crystal	space group	method	remark	heat of formation [eV per atom]
Ta4ZrNbC2N4	Cm	rMS-RPBEl	doubtful: it includes the strain energy of another functional's geometry	-0.78
RbKO	F-43m	vdW-DF-cx	-	-1.28